compound; space group; method; remark; formation enthalpy [eV per atom]
Bi₃Sb₃Te₈; No. 12; SCAN; doubtful: it includes the strain energy of another functional's geometry; -0.09
NaScP2S6; Fdd2; MS0; doubtful: it includes the strain energy of another functional's geometry; -1.01
Rh₂B; No. 58; r2SCAN; -; -0.30
WMoSSe₃; No. 11; rev-vdW-DF2; -; -0.71
Ru₄Co₇Ni; No. 156; r2SCAN; doubtful: it includes the strain energy of another functional's geometry; 0.16
TiPtIn; P-62m; MACE-MPA-0 (machine-learned potential); -; -0.57
Cu₇Al; No. 166; LDA; doubtful: it includes the strain energy of another functional's geometry; -0.01
Ti10BC5Si4; P2/m; HSE06; doubtful: it includes the strain energy of another functional's geometry; -0.90